Simulation summary

| Crystal | Space group | System | Theory | Remark | Result |
|---|---|---|---|---|---|
| magnesium on the Sc sublattice at the Σ5 (310)[001] symmetric tilt grain boundary in L1₂-ordered Al3Sc | - | 1.89 solute atoms per nm² | LAK + Landauer transport | the same calculation in r2SCAN missed its lab check on pure metals' clean boundaries; may not be converged | segregation-induced change in GB specific resistance -0.040 fΩ m²; AR 1.77 fΩ m²; electron reflection coefficient R (mean) 50.5 %; Landauer G/A 0.2859 ×10¹⁵ S/m² |
| 3C-SiC | F-43m | P on Si's site next to a vacancy of Si, 3C polytype, charge 0, spin 3/2, about Cs symmetry, nucleus: Si with 4 C at 1.84 to 1.90 Å, 3.72 Å from the atom with the most spin, mean of 2 alike | DD-PBE0 on HSE06 geometries | the isotropic part lacks core polarization | A_iso(²⁹Si) 8.64 MHz; A_dip(²⁹Si) (A∥ = A_iso + 2A_dip) 0.15 MHz |
| clean GaN(10-10) surface | - | etch step CF3I(g) → CF3 (on 1 Ga) + I (on 1 Ga), where the CF3 is held only through its F, with no bond from its C to the surface (CF3I breaking its C-I bond), 0.99 nm² cell | r2SCAN+rVV10 | so low a frequency is only rough | lower bound on the magnitude of the TS imaginary frequency 34 cm-1 |
| rhombohedral LaAlO3 | R-3c | vacancy of La, net spin 5 μB at charge +2 and 4 μB at charge +1 | HISS | - | generalised configuration coordinate offset ΔQ between the +2 and +1 charge states 3.41 amu^½ Å; maximum ionic displacement between the +2 and +1 charge states 0.25 Å |